Computed values

| Compound | Case | Method | Remark | ⁶⁹Ga principal hyperfine coupling constant (smallest in magnitude) [MHz] | Intermediate-magnitude principal value of the ⁶⁹Ga hyperfine tensor [MHz] | ⁶⁹Ga principal hyperfine coupling constant (largest in magnitude) [MHz] |
|---|---|---|---|---|---|---|
| wurtzite gallium nitride | Cd-on-Ga substitution neighboring a Sc-on-Ga substitution, charge 0, spin 1/2, about Cs symmetry, nucleus: Ga with 4 N at 1.94 to 1.95 Å, 4.37 Å from the atom with the most spin, mean of 2 alike | HSE06 | the isotropic part lacks core polarization | -9.39 | -11.6 | -11.9 |